Within PET-OMat, harmonic, on a structure that the potential relaxed and DFT didn't, zincblende gallium monoarsenide is found to have a transverse optical phonon frequency at the Γ point of 252 cm⁻¹. In the lab, it shows a zone-centre TO phonon of 268 cm⁻¹ (single crystal, approximate, infrared absorption).
cubic potassium metatantalate was studied in MS2 (remark: the highest polar mode's), where its transverse optical phonon frequency at the Γ point equals 530 cm⁻¹.